Computed values

At the r2SCAN level, LaCuSeSO8 [P3m1, no. 156] shows a volumetric mass density of 4.302 g/cm^3, an average nearest-neighbour interatomic distance of 1.696 Å, a unit-cell parameter a of 5.329 Å, a lattice parameter c of 6.930 Å and a mean bond length between the Cu site and its 6 nearest neighbours of 2.169 Å.